{"formula": "Mn3FeCo2Ni6", "sg": "Pmm2", "xc": "r2SCAN", "remark": "doubtful: the cell isn't fully relaxed", "D(E) averaged from about 0.4 eV below to about 0.4 eV above EF [states/eV per atom]": 0.588, "spin polarization near EF [%]": -49.39, "maximum atom-resolved spin moment [μ_B]": 3.629}
{"formula": "La3Ni2S6", "sg": "I4/mmm", "xc": "HSE06", "D(E) averaged from about 0.4 eV below to about 0.4 eV above EF [states/eV per atom]": 0.167}
{"formula": "Mn2Ni2PdCu", "sg": "P4/mmm", "xc": "PBEsol", "D(E) averaged from about 0.4 eV below to about 0.4 eV above EF [states/eV per atom]": 0.602, "spin polarization near EF [%]": -1.41, "maximum atom-resolved spin moment [μ_B]": 3.525, "E − E(I4/mmm order, 67% unlike pairs) [meV/atom]": -15.61}
{"formula": "CrTa4NbSi6", "sg": "P2/m", "xc": "MS1", "D(E) averaged from about 0.4 eV below to about 0.4 eV above EF [states/eV per atom]": 0.531, "spin polarization near EF [%]": -0.53, "maximum atom-resolved spin moment [μ_B]": 2.840}
{"formula": "NbC", "sg": "Immm", "case": "on the lattice of NbB", "xc": "LDA", "D(E) averaged from about 0.4 eV below to about 0.4 eV above EF [states/eV per atom]": 0.406}
{"formula": "MgCr5Te8", "sg": "F-43m", "xc": "LDA", "D(E) averaged from about 0.4 eV below to about 0.4 eV above EF [states/eV per atom]": 0.323, "spin polarization near EF [%]": 68.04, "maximum atom-resolved spin moment [μ_B]": 3.502}
{"formula": "FeCoNi6B4", "sg": "Amm2", "case": "at 4 GPa", "xc": "r2SCAN", "D(E) averaged from about 0.4 eV below to about 0.4 eV above EF [states/eV per atom]": 0.642, "spin polarization near EF [%]": -32.78, "maximum atom-resolved spin moment [μ_B]": 2.670}
{"formula": "Mo4Co4SiGe3", "sg": "P-43m", "xc": "r2SCAN", "D(E) averaged from about 0.4 eV below to about 0.4 eV above EF [states/eV per atom]": 0.843, "spin polarization near EF [%]": 69.39, "maximum atom-resolved spin moment [μ_B]": 1.008}
{"formula": "MnFe3", "sg": "P4/mmm", "xc": "HSE06", "D(E) averaged from about 0.4 eV below to about 0.4 eV above EF [states/eV per atom]": 0.576, "spin polarization near EF [%]": -68.18, "maximum atom-resolved spin moment [μ_B]": 3.319}
{"formula": "Mn3SO8", "sg": "P2", "xc": "r2SCAN", "remark": "not the ground state", "D(E) averaged from about 0.4 eV below to about 0.4 eV above EF [states/eV per atom]": 0.158, "spin polarization near EF [%]": 99.99, "maximum atom-resolved spin moment [μ_B]": 3.761}
{"formula": "Pt3TiTeSe7", "sg": "Cm", "case": "+1.6% biaxial strain in the (001) plane, other dimensions held", "xc": "LDA", "D(E) averaged from about 0.4 eV below to about 0.4 eV above EF [states/eV per atom]": 0.259}
{"formula": "WTa2Al8", "sg": "C2/m", "case": "-1% uniaxial strain along [001]", "xc": "PBEsol", "D(E) averaged from about 0.4 eV below to about 0.4 eV above EF [states/eV per atom]": 0.396, "strain energy per atom [meV/atom]": 0.815, "uniaxial stress (tension positive) [GPa]": -1.725}
{"formula": "ScCoSiC", "sg": "Pmc21", "xc": "r2SCAN", "D(E) averaged from about 0.4 eV below to about 0.4 eV above EF [states/eV per atom]": 0.533}
{"formula": "Cd2SnGeAs4", "sg": "Fmm2", "xc": "LDA", "D(E) averaged from about 0.4 eV below to about 0.4 eV above EF [states/eV per atom]": 0.194}
{"formula": "AuNiF6", "sg": "R-3", "xc": "MS0", "D(E) averaged from about 0.4 eV below to about 0.4 eV above EF [states/eV per atom]": 0.367, "spin polarization near EF [%]": -85.73, "maximum atom-resolved spin moment [μ_B]": 1.625}
{"formula": "NbVNi4", "sg": "Pmmn", "xc": "HSE06", "D(E) averaged from about 0.4 eV below to about 0.4 eV above EF [states/eV per atom]": 0.571}
{"formula": "SnSeS", "sg": "P4/mbm", "xc": "LAK", "D(E) averaged from about 0.4 eV below to about 0.4 eV above EF [states/eV per atom]": 0.053}
{"formula": "NbMo3SSe7", "sg": "P3m1", "case": "+1.6% biaxial strain in the (0001) plane", "xc": "rVV10", "D(E) averaged from about 0.4 eV below to about 0.4 eV above EF [states/eV per atom]": 0.251, "strain energy per atom [meV/atom]": 6.449, "avg. in-plane stress (+ = tension) [GPa]": 2.946}
{"formula": "Sb3Se4", "sg": "P63/m", "xc": "PBEsol+D4+SOC", "D(E) averaged from about 0.4 eV below to about 0.4 eV above EF [states/eV per atom]": 0.436}
{"formula": "Y2Ni8SiGe", "sg": "Immm", "case": "+2% biaxial strain in the (001) plane", "xc": "SCAN+rVV10", "D(E) averaged from about 0.4 eV below to about 0.4 eV above EF [states/eV per atom]": 0.634}
{"formula": "Ir2Pt5Ge3Si5", "sg": "R3m", "case": "on the lattice of Co2Pt5Ge3Si5", "xc": "GAM", "D(E) averaged from about 0.4 eV below to about 0.4 eV above EF [states/eV per atom]": 0.514}
{"formula": "LiZrPdAl", "sg": "P-43m", "xc": "mBEEF", "D(E) averaged from about 0.4 eV below to about 0.4 eV above EF [states/eV per atom]": 0.272}
{"formula": "Pd5Ge", "sg": "C2/m", "xc": "PBEsol", "D(E) averaged from about 0.4 eV below to about 0.4 eV above EF [states/eV per atom]": 0.753}
{"formula": "HfCoSi", "sg": "Pnma", "case": "+1.2% biaxial strain in the (001) plane", "xc": "r2SCAN", "D(E) averaged from about 0.4 eV below to about 0.4 eV above EF [states/eV per atom]": 0.645, "strain energy per atom [meV/atom]": 3.932, "avg. in-plane stress (+ = tension) [GPa]": 3.706}